Computed values

Zn2SnO4 (P4122) with In replacing 6.25% of the Zn atoms, i.e. 1.5×10²¹ In atoms per cm³, periodic array of neutral dopants, site beside 6 O, at the undoped r2SCAN lattice, site symmetry 2, no spin-orbit coupling by LAK on r2SCAN geometries (remark: not checked against measurements; another form is close in energy, and other methods may prefer it) -> M_rms·V_cell for dopant scattering of electrons (q = 0.81 Å⁻¹, states 1.69 eV from E_c) 36 eV Å³